Calculated properties

Formula & Case & Functional & Remark & Result \\
\hline
OH-terminated amorphous SiO$_2$ (4.1 OH nm⁻²) & reaction O-H* + RuCp2 → O-Ru(C5H5)* + CpH (RuCp2 = bis(cyclopentadienyl)ruthenium) at a full inhibitor layer of acetic acid (bound by AcOH + OH* → C2H3O2* + H2O; 3.4 per nm²), 1.45 nm² cell & HSE06-D3(BJ)//r2SCAN+rVV10 & not checked against measurements; one patch of a glass that a learned potential made; the separated products may be too high; the slab has a lower form & reaction energy to the fully separated products, referenced to the separated reactants 2.24 eV \\
the reaction CH2NH* → CHNH* + H* on Ru(10-11) & - & rev-vdW-DF2 & not checked against measurements & Δ$_r$E for separately adsorbed species -0.53 eV \\
reaction MoO(OH)I$_2$* + H* → MoOI$_2$* + H$_2$O* on the Mo(110) surface & - & RPBE//rev-vdW-DF2 & this method puts whole depositions too far uphill & Δ$_r$E for separately adsorbed species 0.89 eV \\